First-principles data

| Crystal | Symmetry | Case | Functional | Remark | Result |
|---|---|---|---|---|---|
| ordered VGe0.5Si1.5 | #38 | in the unit cell of W2GeSi3 | DFT (LDA) | - | density of electronic states g(E) within roughly 0.2 eV on either side of the Fermi level 0.458 states/eV per atom |
| ordered Cd0.75Mg0.25S0.25Te0.75 | #160 | - | PET-OMAD-S (machine-learned potential) | - | average volume per atom 31 Å3/atom |
| Zr2C | #162 | - | SevenNet-0 (machine-learned potential) | - | ΔEf -0.6 eV atom⁻¹ |
| ZrTaCoSi2 | F222 | - | DFT (LDA) | - | density of electronic states g(E) within roughly 0.4 eV on either side of the Fermi level 0.896 states/eV per atom; degree of spin polarisation around EF -0.36 %; largest atomic spin magnetic moment 0.876 μB |
| KCaI2Br | #1 | under biaxial strain of +3% in the (001) plane, other dimensions fixed | evGW0@r2SCAN | - | calculated E_gap 6.5 eV |
| MnIrPtAu | #47 | - | DFT-PBEsol | not the ground state | ΔEf 0.0 eV atom⁻¹ |
| AuAg3In2 | #6 | - | r2SCAN+rVV10 | - | average volume per atom 19 Å3/atom |
| ordered Ba0.5Ca0.5AgAs | #164 | biaxially strained by +1% in the (11-20) plane | DFT-HSE06 | - | calculated Eg (direct) 0.415 eV; E_strained − E_unstrained 1.549 meV/atom; direction-averaged in-plane stress σip (positive for tension) 0.969 GPa |
| Ca4CdTe5 | #139 | - | r2SCAN+rVV10 | - | average volume per atom 31 Å3/atom |
| PdF4 | Fdd2 | - | PBEsol+DMFT | - | calculated E_gap 2.5 eV |
| KLaTi2O6 | #12 | uniaxial [010] strain of +1% | DFT-HSE06 | - | calculated E_gap 5.2 eV |
| Sc2HfIn3 | P4/mmm | - | vdW-DF3-opt1 | - | average volume per atom 21 Å3/atom |